| Formula | Space group | Case | Functional | Remark | Result |
|---|---|---|---|---|---|
| adsorbate-free Cu(111) | - | surface Cu atom (bonded to 9 Cu, and to N of the adsorbate; level with the adsorbate-free surface's top heavy atom; one of 3 alike) beside reacted NF3 (split into FN (on Cu) and 2 × F (on Cu)), adsorbed at a surface density of 1.14 × 10¹⁴ per cm² | r²SCAN+rVV10 | other products may be lower | minimum bond distance r_min(Cu–Cu) 2.47 Å; longest Cu–Cu bond 2.66 Å; length of the Cu-N bond to the adsorbed species 1.89 Å |
| wurtzite ZnO | P63mc | As on O's site, charge -1 | r2SCAN | - | As self-force constant along the softest principal axis 15.5 eV/Å²; on-site IFC of As (intermediate axis) 15.6 eV/Å²; on-site force constant of As along the stiffest direction 15.6 eV/Å² |
| Ru/o-Hf0.5Zr0.5O2/Ru stack in short circuit ((111)-oriented Pca2_1 film, (0001)-oriented metal) | - | 6 cation planes thick, ordered alloy, hcp Ru strained to fit the film, abrupt single-domain model, polarization counted from cubic fluorite, with 1 O removed for each outermost cation at its top interface | LDA on r²SCAN+rVV10 geometries | not checked against measurements; such voltages were far off in lab checks, mostly with the wrong sign | built-in voltage V_bi (top minus bottom electron barrier, D = 0) -0.29 V |
| HN(CH3)2 adsorbed on Al/Ni-terminated NiAl(110) | - | - | rev-vdW-DF2 | - | shortest N–Al bond length between adsorbate and surface 2.13 Å; C–N bond length in the adsorbate 1.48 Å |
| gas-phase dissociative electron attachment e⁻ + InMeF → InF⁻ + CH3 | - | - | r²SCAN-D4//ωB97X-D3(BJ) | not checked against measurements | 0 K thermochemical limit for the reaction 0.16 eV |
| hydroxylated monoclinic HfO2(-111), with 2.3 terminal OH and 2.3 bridging OH per nm² | - | Ta atom (in Cl4Ta; bonded to 4 Cl, and to 2 O of the surface) of the adsorbed product of the step O-H* + TaCl5 → O-TaCl4* + HCl, coverage 0.76 per nm² | r²SCAN on r²SCAN+rVV10 geometries | the product may have lower forms | initial-state Bader charge of Ta (no core hole) 2.63 e; Ta Bader charge (core-hole state, incl. hole charge) 2.39 e; change in adsorbate Bader electron population from the ground state to the core-hole state (overestimates electron transfer) 0.52 |
| InGaZnO4 | P2/m | rhodium replacing gallium (RhGa), ordered cations, spin moment of 0 μB in the +2 charge state and 1 μB in the +1 charge state | DD-r²SCAN | - | configuration coordinate displacement ΔQ for the +2/+1 transition 2.60 amu^½ Å; largest shift in atomic position between the relaxed +2 and +1 charge states 0.17 Å |
| interstitial O in a stack of orthorhombic Hf0.5Zr0.5O2 between TiN(111) electrodes | - | at interface 1, 1.4 Å away from the last atomic plane of the electrode, 6.3×10¹³ cm⁻² | LAK | one site in one model; not checked against measurements | defect formation energy at the electrode Fermi level, referenced to O2 molecules -5.84 eV |